Calculated properties

At the r2SCAN level, a (10-10) slab of Ti2SiC in P63/mmc, No. 194 shows a hydrogen adsorption energy calculated with the r²SCAN functional of -0.12 eV.
At the r2SCAN level, a (11-21) slab of AgSmSi in P-62m, No. 189 shows a hydrogen adsorption energy calculated with the r²SCAN functional of -0.54 eV, a DFT-r2SCAN OOH adsorption energy of 1.193 eV and an atomic hydrogen adsorption energy minus OOH adsorption energy from the r²SCAN meta-GGA of -1.73 eV.
At the r2SCAN level, a (2-1-11) slab of Hf6N in P-31m, No. 162 shows a hydrogen adsorption energy calculated with the r²SCAN functional of -1.33 eV, a chlorine adsorption energy calculated with the r²SCAN functional of -3.03 eV and a difference in adsorption energies (H minus Cl) at the r²SCAN level of 1.70 eV.
According to r2SCAN, a (001) slab of AlTi2Si3 in Amm2, No. 38 has a hydrogen adsorption energy calculated with the r²SCAN functional of 0.23 eV.
According to r2SCAN, the (100) surface of PdAsS in P213 has a hydrogen adsorption energy calculated with the r²SCAN functional of 0.029 eV, a DFT-r2SCAN CO adsorption energy of -0.34 eV and an atomic hydrogen adsorption energy minus CO adsorption energy from the r²SCAN meta-GGA of 0.37 eV.
At the r2SCAN level, a (212) slab of Al13Fe2 in P-1, No. 2 shows a hydrogen adsorption energy calculated with the r²SCAN functional of -0.20 eV, a DFT-r2SCAN CH3 adsorption energy of 0.16 eV and an atomic hydrogen adsorption energy minus CH3 adsorption energy from the r²SCAN meta-GGA of -0.37 eV.
According to r2SCAN, the (001) surface of MgRhGe in P4/nmm has a hydrogen adsorption energy calculated with the r²SCAN functional of 0.03 eV, a DFT-r2SCAN CH3 adsorption energy of 0.49 eV and an atomic hydrogen adsorption energy minus CH3 adsorption energy from the r²SCAN meta-GGA of -0.46 eV.
At the r2SCAN level, the (001) surface of Ti3Tc2Zn in P4/mmm shows a hydrogen adsorption energy calculated with the r²SCAN functional of -0.70 eV.